First-principles data

ScHf₃Pt₂ (space group Pmc2₁, No. 26), (110)-oriented surface, t_film = 7.9 Å / DFT-r2SCAN / mean NN distance: 2.653 Å / slab thickness d between the centres of the outermost atoms: 7.019 Å / separation of the closest pair of atoms: 2.573 Å
kesterite Cu₂ZnGeS₄, Rh atom occupying a Ge lattice site, 1 in every 4 substituted / DFT-HSE06 / theoretical HOMO-LUMO gap: 0.000 eV / total magnetic moment per cell: 1 Bohr magnetons / largest single-site spin moment (m_max): 0.729 Bohr magnetons
K₂SrCd₂O₄ (space group C2/m, No. 12), (010)-oriented surface, t_film = 7.4 Å / DFT (LDA) / EA: 2.8 eV
In2Ga3Sb5 (space group I-4m2), (100) surface, 6.7 Å film / DFT-r2SCAN / ionization energy: 4.7 eV
rock salt PbTe, Re atom occupying a Pb lattice site, dopant: Re, 12.5% / DFT-r2SCAN (remark: doubtful: the moment doesn't fit the electron count, so bands are partly filled on this k-mesh) / total magnetic moment per cell: 0.857 Bohr magnetons / largest single-site spin moment (m_max): 0.726 Bohr magnetons
Mg2WPd9 (space group P4/mmm), neutral W-on-Mg antisite, 48-atom cell, from the pure elements / r2SCAN+SOC (remark: doubtful: it includes the strain energy of another functional's geometry) / E_f: 1.2 eV
TiOCl (space group Pmmn, No. 59), 2D sheet, 1L / r2SCAN+D3(BJ) / electron work function: 5.1 eV
MgCu2SiSe4 (space group Pmn21), Ni substituting for Cu, 1 in 8 / DFT-r2SCAN / substitution energy E_sub: 0.5 eV